fluorinated monoclinic HfO2(-111), with 18.3 F per nm², surface Hf atom (bonded to 6 F, and to N of the adsorbate; 0.2 Å below the adsorbate-free surface's top heavy atom) beside intact adsorbed HfCp(NMe2)3, coverage 0.76 per nm²
functional: PBEsol ΔSCF on r2SCAN+rVV10 geometries
remark: its lab check passed, but had no case like this; the surface is metastable, as it has a lower form; its calibration, in a metal, may not carry over; a bond of the surface opens; less sure, as electrons probably drifted into a level that the hole pulls down; less sure for a transition metal in a compound
EB(Hf 4f7/2) (adsorbate-free surface E_vac = 0, calibrated to one experimental line): 24.65 eV